Computed values

When LaGeSi (space group #119) is calculated with r²SCAN, the resistivity times mean free path along worst axis is 15.5 ×10⁻¹⁶ Ω m². We ran r²SCAN+U on SrCaFe(PO4)2 (space group P-1) and found that its mean electron effective mass is 29.00 electron masses. When Cu₂Ge₃O₈ (space group #12) is calculated with HSE06, the sizes of the largest moments within atomic spheres (Cu) is 0.78 μB and the sizes of the largest moments within atomic spheres (O) is 0.10 μB. When NaYbAs₂O₇ (space group #5) is calculated with HSE06, the calculated least direct gap is 5.21 eV.